Calculated properties

GGA-PBEsol run on Fe4Si3Ge (space group R3), neutral Fe-on-Si antisite, 32-atom cell, from the pure elements (remark: doubtful) finished: E_form = 1.89 eV
PET-OMat-S (machine-learned potential) run on magnesium zirconium indium carbide MgZrInC (space group P-6m2), neutral indium-on-magnesium antisite defect, vs. pure elements, 32 atoms/cell finished: E_form = 0.87 eV
GGA-PBE run on lacunar spinel GaTa4Se8, neutral tantalum self-interstitial, vs. pure elements, 26 atoms/cell (remark: doubtful: it includes the strain energy of another functional's geometry) finished: E_form = 2.56 eV
GGA-PBEsol run on C (space group Fd-3m), neutral C vacancy, 32-atom cell, from the pure elements (remark: doubtful: it includes the strain energy of another functional's geometry) finished: E_form = 6.61 eV [experiment: C (graphite, P63/mmc): vacancy formation energy = 7 eV]
PET-OMat-S (machine-learned potential) run on InGa5N6 (space group P3m1), neutral Ga vacancy (site 2 of 5), 36-atom cell, from the pure elements finished: E_form = 6.76 eV
GGA-PBE run on SnSiGe2 (space group R3m), neutral tin-on-silicon antisite defect (site 2 of 2), vs. pure elements, 32 atoms/cell (remark: doubtful: it includes the strain energy of another functional's geometry) finished: E_form = 0.15 eV
GGA-PBE run on CsRbTeSe4 (space group Cm), neutral tellurium-on-selenium antisite defect (site 2 of 2), vs. pure elements, 28 atoms/cell (remark: doubtful: it includes the strain energy of another functional's geometry) finished: E_form = 0.25 eV
r²SCAN run on Ge5Si3 (space group P3m1), neutral Ge-on-Si antisite (site 1 of 3), 32-atom cell, Ge-rich (remark: doubtful: it includes the strain energy of another functional's geometry) finished: E_form = 0.03 eV
GGA-PBE run on Hg3Zn3Se5Te (space group P3m1), neutral mercury self-interstitial, vs. pure elements, 36 atoms/cell (remark: doubtful: it includes the strain energy of another functional's geometry) finished: E_form = 0.88 eV
LDA run on Pb2ZrTiO6 (PZT 50/50) (space group I4mm), neutral vacant oxygen site (next to 1 Zr), vs. pure elements, 30 atoms/cell (remark: doubtful: it includes the strain energy of another functional's geometry) finished: E_form = 5.60 eV
r²SCAN run on MgSiO3 (space group R3c), neutral Mg vacancy, 40-atom cell, from the pure elements finished: E_form = 8.96 eV
r²SCAN run on antifluorite magnesium silicide, neutral copper in an interstitial position, in the silicon-rich limit, using a cell of 24 atoms finished: E_form = 1.05 eV
r²SCAN+SOC run on intermetallic Be10HfZr (space group P6/mmm), neutral hafnium-on-beryllium antisite defect (site 2 of 3), vs. pure elements, 36 atoms/cell (remark: doubtful: it includes the strain energy of another functional's geometry) finished: E_form = 4.26 eV
LDA run on niobium molybdenum nitride Nb2MoN3 (space group P-6m2), neutral vacant niobium site, vs. pure elements, 24 atoms/cell (remark: doubtful: it includes the strain energy of another functional's geometry) finished: E_form = 3.21 eV
rev-vdW-DF2 run on W4Se7Te (space group P3m1), neutral vacant selenium site (site 5 of 7), vs. pure elements, 36 atoms/cell (remark: doubtful: it includes the strain energy of another functional's geometry) finished: E_form = 2.87 eV
LDA run on Sr2ZrTiO6 (space group I4/m), neutral Zr vacancy, 40-atom cell, from the pure elements (remark: doubtful: it includes the strain energy of another functional's geometry) finished: E_form = 17.00 eV
GGA-PBE run on Pd (space group Fm-3m), neutral Pd vacancy, 27-atom cell, from the pure elements finished: E_form = 1.32 eV [experiment: Pd (fcc, Fm-3m): vacancy formation energy = 1.85 eV]
PBE+D3 run on indium gallium selenide InGaSe2 (space group R3m), neutral vacant indium site, vs. pure elements, 28 atoms/cell (remark: doubtful: it includes the strain energy of another functional's geometry) finished: E_form = 2.91 eV
PW91 run on indium gallium telluride InGaTe2 (space group R-3m), neutral vacant tellurium site, vs. pure elements, 28 atoms/cell (remark: doubtful: it includes the strain energy of another functional's geometry) finished: E_form = 1.68 eV
LDA run on CuAu-ordered GaAlAs2, neutral aluminum-on-gallium antisite defect, vs. pure elements, 32 atoms/cell (remark: doubtful: it includes the strain energy of another functional's geometry) finished: E_form = -0.35 eV
GGA-PBE run on barium silver selenide BaAg2Se2 (space group I4/mmm), neutral silver self-interstitial, vs. pure elements, 25 atoms/cell finished: E_form = 1.95 eV
GGA-PBE run on GeSi2N4 (space group P21/m), neutral vacant silicon site (site 1 of 2), vs. pure elements, 28 atoms/cell (remark: doubtful: the run may have ended in a false, metastable or unconverged electronic or spin state) finished: E_form = 11.29 eV
PBEsol+D3(BJ) run on Sn2S3Se (space group Imm2), neutral sulfur-on-selenium antisite defect, vs. pure elements, 24 atoms/cell (remark: doubtful: it includes the strain energy of another functional's geometry) finished: E_form = -0.36 eV
LDA run on hafnium zirconium titanium nitride HfZrTiN3 (space group P3m1), neutral titanium-on-zirconium antisite defect, +1.5% biaxial (0001) strain, 24-atom supercell, elemental reference states (remark: doubtful: it includes the strain energy of another functional's geometry) finished: E_form = 0.43 eV
r²SCAN+rVV10 run on Cd6ZnS7 (space group R3), neutral S vacancy (site 3 of 3), 28-atom cell, from the pure elements (remark: doubtful: it includes the strain energy of another functional's geometry) finished: E_form = 2.96 eV
r²SCAN run on mercury zinc telluride HgZnTe2 (space group P63mc), neutral zinc-on-mercury antisite defect, vs. pure elements, 32 atoms/cell finished: E_form = -0.77 eV
LDA run on B4PN3 (space group P-43m), neutral P vacancy, 64-atom cell, from the pure elements (remark: doubtful: it includes the strain energy of another functional's geometry) finished: E_form = 4.00 eV
GGA-PBEsol run on scandium gallium nitride ScGaN2 (space group Imma), neutral vacant nitrogen site (next to 3 Ga and 3 Sc), vs. pure elements, 32 atoms/cell finished: E_form = 2.46 eV
SevenNet-0 (machine-learned potential) run on ferroelectric orthorhombic zirconia, neutral vacant oxygen site (3-fold site), in the oxygen-rich limit, using a cell of 24 atoms finished: E_form = 6.15 eV
r²SCAN run on potassium barium silicide K2BaSi4 (space group Ima2), neutral vacant potassium site (10-fold site), vs. pure elements, 28 atoms/cell finished: E_form = 1.51 eV
GGA-PBEsol run on Ca4PSbO (space group I4mm), neutral vacant calcium site (6-fold site), vs. pure elements, 35 atoms/cell finished: E_form = 4.11 eV
PBE+D3(BJ) run on WMoS2Se2 (space group P-6m2), neutral Se vacancy, 24-atom cell, from the pure elements finished: E_form = 2.85 eV